At the optB88-vdW//r²SCAN+rVV10 level, the reaction Mn(iPr-amd)2 → C16H33MnN4* + H* (by C-H scission; Mn(iPr-amd)2 = bis(N,N'-diisopropylacetamidinato)manganese) on clean Cu(111) surface (1.48 nm² supercell) (remark: not checked against measurements) shows an energy of the adsorbed products relative to the separated reactants, with surface annealing of -1.64 eV. According to transition-state theory on r²SCAN+rVV10, H2 adsorbed on a full inhibitor layer of trimethoxy(propyl)silane (bound by Si(nPr)(OMe)3 + H* → SiC5H13O2* + CH4O; 1.8 per nm²) on TiN(111), with a full layer of O in the places of the next N, and H on one O in three (1.62 nm² cell) (remark: this method missed its lab check on layers' densities and losses) has a k_B T² d ln k_des/dT for molecular desorption at 250 °C of 0.03 eV, a log10 of the prefactor of molecular desorption in s⁻¹ at 250 °C of 13.0, a log10 of the molecular desorption rate constant in s⁻¹ at 150 °C of 12.6, a log10 of the molecular desorption rate constant in s⁻¹ at 250 °C of 12.7, a log10 of the molecular desorption rate constant in s⁻¹ at 350 °C of 12.7 and a log10 of the molecular desorption rate constant in s⁻¹ at 450 °C of 12.7. According to r²SCAN+rVV10, tris(acetylacetonato)ruthenium adsorbed on a-HfO2 (6.7 OH/nm²) (2.39 nm² supercell) (remark: one patch of a glass that a learned potential made) has a minimum O(molecule)–H(surface) distance of 1.68 Å and a Bader charge of the adsorbate of 0.03 e. According to rev-vdW-DF2//r²SCAN+rVV10, H2 adsorbed on a full inhibitor layer of CF3COOH (bound by CF3COOH → C2OF3* + O* + ½ H2; 3.4 per nm²) on clean W(110) surface (1.48 nm² supercell) (remark: r2SCAN+rVV10 missed its lab check on layers' densities and losses) has an adsorption energy for molecular (undissociated) adsorption, negative if favorable of -0.02 eV. According to r²SCAN+rVV10, the reaction Ru(acac)2(CO)2 → Ru(acac)2(CO)* + CO* (Ru(acac)2(CO)2 = bis(acetylacetonato)dicarbonylruthenium) at a full inhibitor layer of acetic acid (bound by AcOH → C2H3O2* + ½ H2; 7.6 per nm²), less one molecule per cell, on clean Ru(0001) surface (1.57 nm² supercell) (remark: not checked against measurements; the inhibitors move aside, over an unknown barrier) has a final-state energy with products adsorbed, relative to reactants at infinite separation of 0.71 eV. According to transition-state theory on HSE06-D3(BJ)//r²SCAN+rVV10, (cyclopentadienyl)tris(dimethylamido)hafnium adsorbed on α-cristobalite SiO2(101) slab with 4.9 Si-H terminations per nm² of surface (1.63 nm² supercell) (remark: not checked against measurements) has a log10 of the molecular desorption rate constant in s⁻¹ at 150 °C of 11.1 and a log10 of the molecular desorption rate constant in s⁻¹ at 250 °C of 12.6.